When the (105) surface of ThTcCoSi2 (space group I-4m2) (NM calculation) is calculated with r2SCAN, the surface energy is 1.77 J/m2. We ran r2SCAN on Na2SiO3 (sodium metasilicate) (space group Pnma) and found that its formation energy is -2.56 eV/atom. Experiment gives Na2SiO3 (Cmc21) a formation enthalpy of -1554.9 kJ/mol, or -2.6859 eV/atom (298 K). When Pt4Ag4Ga (space group R-3m) is calculated with revTPSS, the formation energy is -0.14 eV/atom. When the (0001) surface of CoNiSn3 (space group P3m1) is calculated with r2SCAN, the adsorption energy of NH3 by r2SCAN is -0.10 eV. When CaTi4Sn3O12 (space group P4mm) is calculated with r2SCAN, the density is 4.86 g/cm³, the energy above competing phases is 67 meV/atom and the cohesive energy is 5.95 eV/atom. When Rh2NiAl (space group Fm-3m) is calculated with r2SCAN, the formation energy is -0.57 eV/atom. We ran r2SCAN on the (100) surface of NaCl-type thorium mononitride and found that its work function is 2.23 eV. When ThN (Fm-3m) is measured, the work function is 3.1 eV. When ordered PbHf0.8Zr0.2O3 (space group R3c) is calculated with r2SCAN, the density is 9.66 g/cm³, the energy above competing phases is 22 meV/atom and the cohesive energy is 6.26 eV/atom. We ran r2SCAN on W3Mo3Ge2Si10 (space group Cmmm) and found that its energy above competing phases is 27 meV/atom and its states at Fermi level is 0.07 per eV per atom. When Si on As's site in chalcopyrite GaAlAs2 (space group I-42d) is calculated with the study of a defect (r²SCAN+rVV10, against HSE06's band edges), the defect's formation energy in mid-gap, under the growth that favours it is 0.57 eV. When ZrMnGe (space group P-62m) is calculated with r2SCAN, the density is 7.05 g/cm³, the energy above competing phases is -105 meV/atom, the cohesive energy is 4.98 eV/atom and the states at Fermi level is 0.34 per eV per atom. When the (010) surface of In2GaN3 (space group Cm) is calculated with r2SCAN, the surface energy is 1.66 J/m2. When Ni4Nb2O9 (space group Pbcn) is calculated with r²SCAN+U, the shear modulus is 77 GPa and the Young's modulus is 201 GPa. When Mg20PdZr9O40 (space group C2/m) is calculated with HSE06, the theoretical band gap is 3.60 eV. When the (10-11) surface of Ag16HfTa14MoO48 (space group R3) is calculated with r2SCAN (remark: perhaps lowered by a distortion), the surface energy is 1.26 J/m2. We ran r2SCAN on Cu29Se16 (space group Pm) and found that its formation energy is -0.13 eV/atom.